{"compound": "FePt2Ni", "space_group": "Cmmm, No. 65", "system": "+2% (001) biaxial strain, out-of-plane dimension fixed", "method": "EAM (force field)", "energy relative to the unstrained cell [meV/atom]": 14.01, "mean in-plane stress, positive in tension [GPa]": 8.532}